1. Zn2CdHgS3Se [Pm, monoclinic], +2.4% (001) biaxial strain, out-of-plane dimension fixed: GW (G₀W₀@HSE06) computed band-gap energy 1.71 eV